formula, space group, system, method, result
CeHf7O16, "P1, no. 1", temperature: 300, Boltzmann equation in r2SCAN, "avg. lattice thermal conductivity (LTC) at 300 K with the r2SCAN meta-GGA 5.8 W m⁻¹ K⁻¹; minimum principal component of κ_ph(300 K) from the BTE at the r²SCAN level 5.05 W m⁻¹ K⁻¹; max-to-min anisotropy ratio of the phonon thermal conductivity at 300 K from r²SCAN BTE calculations 1.25; ⟨Γ/ω⟩ (phonon BTE, r2SCAN, 300 K) 1.87 %; wave-like tunneling fraction of the lattice thermal conductivity at 300 K from the Boltzmann transport equation with r2SCAN 10.58 %"
Ta3Zn3N, Fd-3m, -, DFT-r2SCAN, "spectral bandwidth of optical hyperbolicity 0.00 eV; CIELAB chroma 1; L* 74; a* (CIE 1976 L*a*b*) -1; b* 1; minimum principal-axis plasma energy ħω_p,min 2.16 eV"
BaMn2OTe2, "Pmmn, no. 59", -, r2SCAN+rVV10, ρ 5.26 g/cm³; signed distance to the hull of all other phases (positive above) -11 meV/atom; E_coh per atom 4.39 eV per atom
Al4Ir, "C2/m, no. 12", -, DFT-r2SCAN, shear elastic modulus 54 GPa; elastic modulus 141 GPa